Simulation summary

Task: estimate the GAM result for CsNaSe [P4/nmm] (on the lattice of RbNaSe).
Answer: lowest optical phonon at the zone centre (negative if imaginary) 52.16 cm⁻¹, mean electronic relative permittivity 4.067, long-wavelength refractive index (mean over directions) 2.017 and birefringence (extraordinary less ordinary index) -0.004

Q: What does r²SCAN give for monoclinic WO3 [P21/c] (-2% uniaxial strain along [100])?
A: The lowest optical phonon at the zone centre (negative if imaginary) is 36.78 cm⁻¹.

Q: What does r²SCAN give for Ag2CdGeS4 [I-42m] (-2% strain applied along the [100] axis)?
A: The lowest optical phonon at the zone centre (negative if imaginary) is 33.81 cm⁻¹.

Q: What does PBEsol give for YHOSe [P21/m] (biaxial ε∥ = -1.5%, (001) plane)?
A: The lowest optical phonon at the zone centre (negative if imaginary) is 91.26 cm⁻¹.

Task: estimate the SevenNet-0+D3(BJ) (machine-learned potential) result for KAgTiF6 (potassium silver titanium fluoride) [P312].
Answer: lowest optical phonon at the zone centre (negative if imaginary) -33.17 cm⁻¹

Task: estimate the HSE06+D3(BJ) result for SbNS2F6 [C2/m] (at 2 GPa).
Answer: lowest optical phonon at the zone centre (negative if imaginary) 64.24 cm⁻¹

Q: What does r²SCAN give for Sn6S5Se [P-3m1] (on the lattice of Pb6S5Se)?
A: The lowest optical phonon at the zone centre (negative if imaginary) is -112.5 cm⁻¹.

Q: What does EAM (force field) give for the Ti-Ta-Cu compound TiTaCu [P4/nmm]?
A: The lowest optical phonon at the zone centre (negative if imaginary) is 87.90 cm⁻¹.